First-principles data

Compound & Symmetry & Case & Method & Remark & Result \\
\hline
single Ni_Si defect in the first atomic layer of Co/Si-terminated CoSi(100) & - & - & BEEF-vdW on rescaled rev-vdW-DF2 geometries & the same calculation in rev-vdW-DF2 missed its lab check on pure metals; magnetic, but relaxed without spin & solute segregation energy (zero at the corresponding site 4.4 Å deep, negative where this site is more stable) 0.01 eV \\
zinc selenide (ZnSe) & F-43m, no. 216 & Se-site P at the (111) ISF, charge -1 & PBEsol on r²SCAN geometries & not checked against measurements & dopant segregation energy at the site closest to the fault plane, taken from the side of the polar fault with the lower dopant energy, negative values meaning segregation is favored 0.029 eV; dopant segregation energy at the most favorable site near the fault, taken from the side of the polar fault with the lower dopant energy, negative values meaning segregation is favored 0.007 eV \\
gallium nitride (GaN) & P6_3mc, no. 186 & Sb_N at the PSF on the (11-20) plane, with a shift of 1/2[1-101], charge 0 & PBEsol on r²SCAN geometries & not checked against measurements & E_seg at the site nearest the fault plane, negative for binding -1.012 eV \\
ruthenium aluminide (RuAl) & Pm-3m, no. 221 & substitutional Mo on the Ru sublattice at an anti-phase boundary on (110), with a shift of 1/2[1-11], after sliding sideways from the ideal structure & RPBE on r²SCAN geometries & not checked against measurements; the reference site may not be converged & E_seg at the site nearest the fault plane, negative for binding -0.380 eV \\
gallium antimonide (GaSb) & F-43m, no. 216 & Ga-site Zn at the (111) ISF, charge -1 & PBEsol on r²SCAN geometries & not checked against measurements & dopant segregation energy at the site closest to the fault plane, taken from the side of the polar fault with the lower dopant energy, negative values meaning segregation is favored 0.030 eV; dopant segregation energy at the most favorable site near the fault, taken from the side of the polar fault with the lower dopant energy, negative values meaning segregation is favored 0.015 eV \\
ruthenium (Ru) & Fm-3m, no. 225 & Sb substituting for Ru at the (111) coherent twin boundary & RPBE on r²SCAN geometries & not checked against measurements; the reference site may not be converged & E_seg at the site nearest the fault plane, negative for binding 0.388 eV; E_seg at the most stable site near the fault, negative for binding -0.014 eV \\
indium arsenide (InAs) & F-43m, no. 216 & substitutional Ga on the In sublattice at an anti-phase boundary on (110), after sliding sideways from the ideal structure, charge 0 & HSE06 on r²SCAN geometries & not checked against measurements; the reference site may not be converged & E_seg at the site nearest the fault plane, negative for binding -0.058 eV \\
Pt_Ni in NiAl(100) (Al-terminated, site depth 1.4 Å) & - & - & rev-vdW-DF2 & this method missed its lab check on pure metals & solute segregation energy (zero at the corresponding site 4.3 Å deep, negative where this site is more stable) -0.12 eV \\
aluminum arsenide (AlAs) & F-43m, no. 216 & Al-site Sb at the (111) ISF, charge 0 & r²SCAN & not checked against measurements & E_seg at the site nearest the fault plane, negative for binding -0.220 eV; change in fault energy per 1% of sites, estimated for a dilute random solid solution -4.0 mJ/m² \\
germanium (Ge) & Fd-3m, no. 227 & Zr_Ge at the ESF on the (111) plane, charge 0 & r²SCAN (VASP) & not checked against measurements; a lower structure may be missing & E_seg at the site nearest the fault plane, negative for binding -0.463 eV; change in fault energy per 1% of sites, estimated for a dilute random solid solution -25.0 mJ/m² \\
Nb & Im-3m & Si on Nb's site at the top of the slip by 1/2[1-11] on (110) & PBEsol on r²SCAN geometries & not checked against measurements & E_seg at the site nearest the fault plane, negative for binding -0.174 eV \\
silicon (Si) & P6_3/mmc, no. 194 & Sn substituting for Si at the I3-type (T2) stacking fault on the (0001) plane, charge 0 & PBEsol on rescaled r²SCAN geometries (VASP) & not checked against measurements & E_seg at the site nearest the fault plane, negative for binding 0.009 eV \\
zirconium (Zr) & P6_3/mmc, no. 194 & Fe substituting for Zr at the I2 intrinsic stacking fault on (0001) & r²SCAN & not checked against measurements & E_seg at the site nearest the fault plane, negative for binding -0.102 eV; E_seg at the most stable site near the fault, negative for binding -0.126 eV \\
copper (Cu) & Fm-3m, no. 225 & W_Cu at the ESF on the (111) plane & r²SCAN & not checked against measurements & E_seg at the site nearest the fault plane, negative for binding -0.004 eV; E_seg at the most stable site near the fault, negative for binding -0.010 eV \\
iridium (Ir) & Fm-3m, no. 225 & substitutional Te on the Ir site at the maximum of the generalized stacking fault energy (GSFE) curve for 1/6[11-2] slip on the (111) plane & r²SCAN & not checked against measurements & E_seg at the site nearest the fault plane, negative for binding -0.518 eV; change in fault energy per 1% of sites, estimated for a dilute random solid solution -32.0 mJ/m² \\
scandium trialuminide (Al3Sc) & Pm-3m, no. 221 & Mo substituting for Al at the (111) coherent twin boundary, a mirror twin & RPBE on rescaled r²SCAN geometries (VASP) & not checked against measurements & E_seg at the site nearest the fault plane, negative for binding -0.101 eV \\